Calculated properties

According to r²SCAN+rVV10, ZrPtSn (#216) has a calculated density of 10.47 g/cc, a ΔE vs. competing phases of -252 meV per atom and a cohesive energy (E_coh) of 6.34 eV/atom.